DFT results

2H delafossite CuAlO<sub>2</sub>
functional: HSE03
calculated energy gap: 3.27 eV

Mn<sub>3</sub>RuGe<sub>4</sub> (space group R3), at 4 GPa
functional: PBE
total magnetic moment per atom: 0.86 Bohr magnetons per atom

HfNbN2 (space group P-6m2), at 10 GPa
functional: PET-MAD-S 1.6 (machine-learned potential)
volume per atom: 10.7 Å³ per atom

HfW<sub>2</sub>TaO<sub>8</sub> (space group P2/m)
functional: PBEsol
average distance from the Ta site to its 6 nearest neighbors: 2.056 Å